Mg on Ga's site next to Si on Ga's site in β-Ga2O3 in C2/m (charge +1, spin 1/2, on the Ga site with 4 O at a mean 1.84 Å and the Ga site with 6 O at a mean 2.00 Å, about C1 symmetry, nucleus: Ga with 4 O at 1.81 to 1.92 Å, 1.92 Å from the atom with the most spin) was studied in HSE06 hybrid DFT (remark: the isotropic part lacks core polarization), where its principal ⁶⁹Ga hyperfine value (smallest in size) equals -72.4 MHz, its principal ⁶⁹Ga hyperfine value (middle in size) equals -76.7 MHz and its principal ⁶⁹Ga hyperfine value (largest in size) equals -80.0 MHz.
Within HSE06 hybrid DFT, ruthenium at the gallium position in gallium nitride (GaN) (charge -1, spin 2, about Cs symmetry, nucleus: Ga with 4 N at 1.91 to 1.96 Å, 3.22 Å from the atom with the most spin, mean of 4 alike) (remark: the ground state is unsure; the isotropic part lacks core polarization) is found to have a principal ⁶⁹Ga hyperfine value (smallest in size) of 11.0 MHz, a principal ⁶⁹Ga hyperfine value (middle in size) of 12.6 MHz and a principal ⁶⁹Ga hyperfine value (largest in size) of 14.4 MHz.
A silicon–silicon defect pair (Si_Ga–Si_Ga) in gallium phosphide (GaP) (charge +1, spin 1/2, about C2v symmetry, nucleus: Ga with 4 P at 2.35 to 2.39 Å, 3.78 Å from the atom with the most spin, mean of 4 alike) was studied in HSE06 hybrid DFT (remark: the isotropic part lacks core polarization), where its principal ⁶⁹Ga hyperfine value (smallest in size) equals 14.0 MHz, its principal ⁶⁹Ga hyperfine value (middle in size) equals 15.7 MHz and its principal ⁶⁹Ga hyperfine value (largest in size) equals 16.1 MHz.